Computed values

Q: What does r²SCAN ΔSCF on r²SCAN+rVV10 geometries give for a C atom (in C3H7AlO; bonded to H, O and 2 C) of the adsorbed product of the step O-AlMe(OiPr)* + H → O-Al(OiPr)* + CH4 (earlier: AlMe2(OiPr) monomer binds at O-H and loses Me as CH4) on α-cristobalite SiO₂(101) surface with 4.9 single silanol groups per nm² (surface coverage 0.61 nm⁻²) (remark: not checked against measurements; the product may have lower forms)?
A: The carbon 1s core-electron binding energy shift (ΔCEBE) relative to C bonded to H, O and 2 C in gaseous (CH3)2AlOCH(CH3)2 is -0.14 eV, the initial-state part of the C 1s shift (relative to C bonded to H, O and 2 C in gaseous AlMe2(OiPr)) is 0.51 eV and the final-state (screening) part of the C 1s shift (relative to C bonded to H, O and 2 C in gaseous AlMe2(OiPr)) is -0.65 eV.